DFT results

- Ta2Re2C3 (space group R-3m): r²SCAN computed Eg 0.00 eV
- Sr4O2(SO4)S (space group P1): r²SCAN density ρ 4.03 g/cc, E_hull (compound itself excluded from the hull) 87 meV atom⁻¹, E_coh 5.04 eV atom⁻¹
- AlO(NO3) (space group P6_1): r²SCAN V/N 14.8 Å3/atom
- Sr7LaTi6V2N16 (space group P4mm): r²SCAN density ρ 4.96 g/cc, E_hull (compound itself excluded from the hull) 44 meV atom⁻¹, E_coh 5.61 eV atom⁻¹, density of states at the Fermi level 0.19 per eV per atom